Computed values

Within rev-vdW-DF2//r2SCAN+rVV10, MoO2Cl2 adsorbed on a full inhibitor layer of HCOOH (bound by HCOOH + NH2* → CHO2* + NH3; 4.3 per nm²), less one molecule per cell, on a-Si₃N₄ with 4.3 NH₂/nm² and 4.3 NH/nm² (1.16 nm² cell) (remark: not checked against measurements; one patch of a glass that a learned potential made; the slab has a lower form) is found to have a non-dissociative adsorption energy (negative if bound) of -0.90 eV.
Within transition-state theory on HSE06-D3(BJ)//r2SCAN+rVV10, the reaction O-[C5H15N2Si]* + MoO2Cl2 → O-MoOCl2(O[C5H15N2Si])* at a full inhibitor layer of tris(dimethylamino)(methyl)silane (bound by SiMe(NMe2)3 + H* → SiC5H15N2* + C2H7N; 1.4 per nm²) on amorphous SiO2 with 4.1 OH per nm² (1.45 nm² cell, gas at 10 Pa) (remark: not checked against measurements; a higher saddle may lie on the way; an unconfirmed saddle; one patch of a glass that a learned potential made; other bonds change too; the product can fall back, so it assumes a further step that takes 1 s; the slab has a lower form; with estimated vibrations) is found to have a log10 of the site-normalised net rate (s⁻¹) at 250 °C, parallel reactions not considered of -6.2, a log10 of the site-normalised net rate (s⁻¹) at 400 °C, parallel reactions not considered of -8.0 and a log10 of the site-normalised net rate (s⁻¹) at 550 °C, parallel reactions not considered of -9.2.
O-deficient, La-doped monoclinic Hf₀.₅Zr₀.₅O₂ (P21/c), 6.25% of cation sites holding La and 1.56% of O sites empty for charge neutrality (clamped to the polar phase's (001) plane at 0% biaxial strain, in its own lowest orientation, one quasi-random Hf15Zr15La2O63 cell) was studied in r2SCAN+rVV10, where its mean Born dynamical charge of La equals 4.32 e, its mean Born dynamical charge of Hf equals 5.16 e, its mean Born dynamical charge of Zr equals 5.23 e and its mean Born dynamical charge of O equals -2.61 e.
Within scalar-relativistic LDA, a pair of neutral Co and Ni atoms in vacuum (lowest electronic state found, relative to the separate atoms) (remark: not checked against measurements) is found to have a V(r = 2 Å) of -3.791 eV.
Within PW6B95-D3(BJ)//ωB97X-D3(BJ), the gas-phase reaction HfCp2Cl2 + HOSiH2OSiH2OH → Hf(OSiH2OSiH2OH)Cp2Cl + HCl (second reactant: a molecular model of a pair of neighbouring silanols; surface modeled: silica) (remark: not checked against measurements) is found to have an enthalpy change of the reaction at 298 K of -11.7 kJ mol⁻¹.
the elementary step cyclo[CH(CH₂CH₃)CH₂CH₂CH₂CH₂]* ⟶ cyclo[C(CH₂CH₃)CH₂CH₂CH₂CH₂]* + H* on the Ru/Si-terminated (110) facet of RuSi in the CsCl structure was studied in optB88-vdW//rev-vdW-DF2 (remark: not checked against measurements), where its ΔE_rxn (species adsorbed separately) equals 0.69 eV.
thermal ALD of IrSi on Si-terminated IrSi(011) (axes b < a < c) from IrCp(CO)2, then SiCl4, then H2 (doses: 10 Pa for 2 s then 100 Pa for 10 s then 100 Pa for 10 s, with 5 s purges) was studied in a mean-field microkinetic model on rev-vdW-DF2 (worse than guessing on published processes) (remark: this model missed its lab check; growth from the precursor alone may be false; the precursor already loosens a ligand as it lands; the model has no sink for the precursor's carbon, so any that stays limits growth; self-limited growth, off the film's composition), where its net Ir growth per cycle at 400 °C equals 8.8 atoms/nm² and its net Si growth per cycle at 400 °C equals 0.82 atoms/nm².
An O atom (bonded to 3 In; 3.70 Å from the defect) at an O vacancy (charge 0; the missing O was bonded to 1 In and 2 Ga; nearest metals Ga at 2.0 Å, In at 2.0 Å, Ga at 2.7 Å, Ga at 3.2 Å and In at 3.5 Å) in amorphous In-Ga oxide (In:Ga = 3:1) was studied in HSE06 on r2SCAN geometries (remark: such values missed their lab check; a learned potential made the glass), where its NQCC C_Q for ¹⁷O equals 6.12 MHz.
O vacancy in a-InGaZnO₄ (mean over sites) was studied in r2SCAN + transition-state theory (remark: a learned potential made the glass; not checked against measurements), where its log10(k/s⁻¹) for the lowest-barrier vacancy jump at 100 °C, q = +2 equals 4.8, its log10(k/s⁻¹) for the lowest-barrier vacancy jump at 250 °C, q = +2 equals 7.2 and its log10(k/s⁻¹) for the lowest-barrier vacancy jump at 400 °C, q = +2 equals 8.6.
a freestanding (101)-oriented rutile TiO₂ (P42/mnm) film 7 cation layers thick (bare) was studied in r2SCAN+rVV10 (remark: not checked against measurements), where its effective coordination number in cation layer 1 from the surface, averaged over both faces equals 4.3, its effective coordination number in cation layer 2 from the surface, averaged over both faces equals 5.8, its effective coordination number in cation layer 3 from the surface, averaged over both faces equals 5.9 and its effective coordination number in cation layer 4 from the surface, averaged over both faces equals 6.0.
an additional calcium atom in the amorphous Si₄O₅N₂ matrix (charge +2, Fermi level at mid-gap, mean over cells' lowest sites) was studied in r2SCAN+rVV10 on r2SCAN geometries (remark: not checked against measurements; a learned potential made the glass), where its insertion energy relative to bulk Ca equals -1.85 eV and its solution energy relative to a free calcium atom equals -4.08 eV.
Within LAK on r2SCAN geometries, a Zn atom (neighbours O at 1.89, 1.94, 1.97 and 2.32 Å; nearest metal Zn at 3.21 Å; 1.89 Å from the defect) at an O vacancy (charge +2; the missing O was bonded to 1 In, 1 Ga and 2 Zn; nearest metals Zn at 1.9 Å, In at 2.4 Å, Zn at 2.8 Å, Ga at 2.8 Å and Ga at 3.6 Å) in amorphous In-Ga-Zn oxide (In:Ga:Zn = 2:1:1) (remark: such values missed their lab check; a learned potential made the glass; includes a lasting rearrangement of the glass) is found to have an electric quadrupole interaction constant C_Q(⁶⁷Zn) of 33.5 MHz and a quadrupolar asymmetry of 0.33.
*CH₂C(CH₂)CH₂O → *CH₂C(CH₂)CHO + *H over Ru(0001) was studied in harmonic transition-state theory on optB88-vdW//rev-vdW-DF2 (remark: the same calculation in rev-vdW-DF2 missed its lab check on barriers), where its log10(k_1/s⁻¹), forward step, T = 200 °C equals 9.9, its log10(k_1/s⁻¹), forward step, T = 300 °C equals 10.5, its log10(k_1/s⁻¹), forward step, T = 400 °C equals 10.9 and its log10 of the reverse rate coefficient in s⁻¹ per surface site at 300 °C, for unit coverages of the reacting species equals 6.0.
A Ga atom (with a share of the trapped electrons; neighbours O at 1.90, 1.94 and 1.98 Å; nearest metal In at 2.64 Å; 3.4 Å from the defect) at interstitial H (charge -1; as a hydroxyl; nearest metals Zn at 2.3 Å, Ga at 2.4 Å, Ga at 2.4 Å, In at 2.8 Å and In at 2.9 Å) in amorphous In-Ga-Zn oxide (In:Ga:Zn = 2:2:1) was studied in LAK on r2SCAN geometries (remark: such values missed their lab check; a learned potential made the glass; it may ionize in a larger cell; metals trap two of the electrons, and in HSE06 such forms are almost never as stable as charge +1), where its gallium-71 quadrupolar coupling C_Q equals -24.2 MHz and its quadrupolar asymmetry equals 0.32.
Within ωB97M-V//ωB97X-D3(BJ), gaseous NClBr2 (name: dibromochloroamine) is found to have a vertical ionization potential of 9.87 eV.
the aqueous cleavage of the Si-O bond of Si-OH at a corner of the cage Si4O6, whose other corners bear H (a cluster model of SiO2) by H3PO4 (3 further explicit waters, etchant at 1 mol/L, associative path) was studied in ωB97M-V/C-PCM//B3LYP-D4 (remark: this method missed its lab check), where its free energy of activation ΔG_act (25 °C, max. rise from reactants or any prior minimum) equals 48.9 kJ mol⁻¹ and its log10 of the Eyring rate constant per bond (s⁻¹) at 25 °C and 1 M etchant equals 4.2.
Within RPBE, V_OsV_Si in osmium monosilicide (OsSi) in Pm3̄m (remark: the same calculation in r2SCAN missed its lab check on diffusion in compounds; a lower path may exist) is found to have a diffusion barrier of 2.38 eV and an activation enthalpy of diffusion, ΔH_f + ΔH_m, at stoichiometry and 300 °C of 4.41 eV.
Within scalar-relativistic r2SCAN, a pair of neutral V and I atoms in vacuum (lowest electronic state found, relative to the separate atoms) (remark: not checked against measurements; r2SCAN's free V atom has a configuration that isn't the lowest in CCSD(T)) is found to have a V(r = 1 Å) of 176.7 eV, a V(r = 1.1 Å) of 116.6 eV, a V(r = 1.2 Å) of 77.10 eV, a V(r = 1.3 Å) of 51.47 eV, a V(r = 1.4 Å) of 34.46 eV and a V(r = 1.5 Å) of 22.59 eV.
[11̄00]-tilt (112̄2) symmetric grain boundary in hexagonal close-packed zirconium was studied in RPBE (remark: not checked against measurements; a lower structure may exist; the work of separation may be too high; the boundary is a wide layer), where its W_sep equals 3.01 J m-2.
the reaction Co(EtCp)* → Co(cyclo[C(CHCH3)CHCHCHCH])* + H* on Si-terminated CoSi2(111) was studied in harmonic transition-state theory on r2SCAN+rVV10//rev-vdW-DF2 (remark: the same calculation in rev-vdW-DF2 missed its lab check on barriers), where its log10(k_1/s⁻¹), forward step, T = 200 °C equals 3.3, its log10(k_1/s⁻¹), forward step, T = 300 °C equals 5.0, its log10(k_1/s⁻¹), forward step, T = 400 °C equals 6.3 and its log10 of the reverse rate coefficient in s⁻¹ per surface site at 300 °C, for unit coverages of the reacting species equals 4.9.
an O vacancy next to 2 substitutional N on 2 neighboring O sites, near the interface of amorphous Al₂O₃ on amorphous InGaZnO₄ (1.2 Å into the amorphous Al2O3 from interface 1) was studied in r²SCAN (remark: one site in one model; a metastable level in HSE06; the glass itself may hold the carrier; includes a wider rearrangement of the stack; the same calculation in HSE06 missed its lab check), where its +1/0 trap level above the valence band edge of amorphous InGaZnO₄ equals 0.69 eV.
Within r2SCAN-D4/SMD//B3LYP-D4, the aqueous cleavage of the Si-O bond of Si(OH)3-OSO2OH (a cluster model of SiO2 in sulfuric acid) by H3PO4 (3 further explicit waters, etchant at 1 mol/L, associative path) (remark: this method missed its lab check; the change with temperature is unreliable) is found to have a log10 of the Eyring rate constant per bond (s⁻¹) at 80 °C and 1 M etchant of 6.7 and a log10 of the Eyring rate constant per bond (s⁻¹) at 160 °C and 1 M etchant of 7.8.
tetragonal (P42/nmc) Hf0.5Zr0.5O2 (clamped to the polar phase's (111) plane at 0% biaxial strain, in its own lowest orientation, one quasi-random Hf16Zr16O64 cell) was studied in r2SCAN+rVV10, where its cell volume per cation equals 33.31 Å3 and its mean in-plane stress (tensile positive) equals 0.1 GPa.
The metal with the most spin at an O vacancy holding one H (charge 0; with one electron trapped on metals) in amorphous phase of In-Ga-Zn-O with 1:2:1 cation stoichiometry was studied in r²SCAN (remark: not checked against measurements; a learned potential made the glass; this method's Ga and In couplings were 30 to 70% too small in two measured radicals; the isotropic part lacks core polarization; such forms are almost never the stable ones; some sites may ionize in a larger cell), where its isotropic ⁶⁹Ga hyperfine coupling (highest of 5 sites where that is Ga) equals 2507 MHz and its scatter (1σ) of the isotropic ⁶⁹Ga hyperfine coupling (over 5 sites where that is Ga) equals 566 MHz.
Within r²SCAN, P substituting for Sc at the Σ5 (210)[001] symmetric tilt grain boundary in L1_2-Al₃Sc (one solute atom per 1.12 nm²) (remark: not checked against measurements; the solute relaxes over 1 Å off that site) is found to have an impurity segregation energy at the most favourable site with respect to a substitutional lattice site in bulk Al₃Sc (negative = exothermic) of -1.46 eV.
A Zn atom (bonded to 4 O; 3.67 Å from the defect) at interstitial H (charge +1; as a hydroxyl; nearest metals Zn at 2.5 Å, Zn at 2.5 Å, Zn at 2.5 Å, Zn at 2.9 Å and Ga at 2.9 Å) in a-GaZnO (Ga:Zn = 1:2) was studied in r²SCAN (remark: not checked against measurements; a learned potential made the glass; without the cell's charged background, about 0.2 eV higher per unit of positive charge; with the core hole its sign may differ), where its initial-state Zn 1s binding energy relative to the average for zinc in the defect-free film equals 0.39 eV and its initial-state Zn 1s core-level shift (CLS) from the same atom's binding energy in the pristine structure equals 0.09 eV.
the Si(OSiH₃)(OH)₂-OSiH₃ + HF₂⁻ + NH₄⁺ reaction (aqueous, Si-O cleavage, SiO₂ cluster model) (3 further explicit waters, etchant at 1 mol/L, its parts already together, associative path) was studied in PBE0-D3(BJ)/SMD//B3LYP-D4 (remark: this method missed its lab check; in ωB97M-V/SMD it lies below a neighboring minimum, so is no barrier from that side), where its ΔG(separated reactants → TS2) at 25 °C (H transfer) equals 40.0 kJ mol⁻¹ and its TS3 free energy vs. free reactants (Si-O bond rupture, 25 °C) equals 43.4 kJ mol⁻¹.
The reaction Si-O + HCl → Si-Cl + H-O of one molecule with one Si-O bond in porous OSG (SiCOH) network of composition Si₂₇C₁₈O₄₅H₅₄ with three Si atoms for every two methyl groups (at one 1.62 Å bond picked as typical, with the attacked Si bonded to 3 O and 1 C, and the leaving O to 2 Si at an angle of 141° to the bond) was studied in rev-vdW-DF2 on r2SCAN+rVV10 geometries (remark: not checked against measurements; the glass is a bond-switching model), where its energy of the pre-reaction complex relative to the gas-phase molecule and the bare glass equals -0.34 eV.
the gas-phase dissociative ionization e⁻ + Mo(CO)5(CNMe) → Mo(CO)5⁺ + CNMe + 2 e⁻ (CNMe: methyl isocyanide) was studied in PBE0-D3(BJ)//ωB97X-D3(BJ) (remark: not checked against measurements), where its thermochemical threshold at 0 K equals 10.23 eV.
The etch step *AlCl + *Cl → AlCl2(g) (the Al is an adatom, and takes Cl from the terrace) on RuAl(110) with 6.0 Cl per nm² on its terrace (1.00 nm² cell) was studied in rev-vdW-DF2//r2SCAN+rVV10 (remark: not checked against measurements; its electronic state is in doubt; r2SCAN+rVV10's magnetism here may be an artefact; the open-shell product is less sure), where its ΔE_rxn (to separated products) equals 3.61 eV and its reaction energy of the product desorption step equals 3.51 eV.
The reaction Mo(CO)6 → Mo(CO)5* + CO at a full inhibitor layer of benzenethiol (bound by PhSH + OH* → C6H5S* + H2O; 2.7 per nm²) on amorphous Al₂O₃ with 7.2 OH/nm² (1.11 nm² cell) was studied in HSE06-D3(BJ)//r2SCAN+rVV10 (remark: not checked against measurements; an unconfirmed saddle; one patch of a glass that a learned potential made; the slab has a lower form), where its energy of the transition state with respect to the separated reactants equals 1.71 eV and its ΔE‡ (from the adsorbed state) equals 2.68 eV.
a pair of neutral P and Bi atoms in vacuum (lowest electronic state found, relative to the separate atoms) was studied in scalar-relativistic PBE0 (remark: not checked against measurements), where its V(r = 0.3 Å) equals 7381.9 eV, its V(r = 0.35 Å) equals 4997.4 eV, its V(r = 0.4 Å) equals 3492.5 eV, its V(r = 0.45 Å) equals 2495.6 eV, its V(r = 0.5 Å) equals 1825.8 eV and its V(r = 0.6 Å) equals 1043.4 eV.